Simulation summary

| Crystal | Symmetry | System | Theory | Result |
|---|---|---|---|---|
| EuAg5 | P6/mmm | - | DFT-PBEsol | Drude plasma energy ħω_p in the majority-spin channel 3.4 eV; majority-spin DOS at EF 0.35 per eV per atom; e–ph coupling parameter λ_maj of majority-spin electrons 0.22; spin-resolved λtr for the majority channel 0.25; ħω_p (minority spin) 4.2 eV; minority-spin electronic density of states N_↓(EF) 0.16 per eV per atom |
| In₂Ca₃Si₃O₁₂ | Ia-3d | T = 600 K | DFT-r2SCAN | median mean free path (MFP) of heat-conducting phonons 15 nm; median group speed of heat-conducting phonon modes 3.7 km/s; median relaxation time τ of the heat carriers 3.8 ps |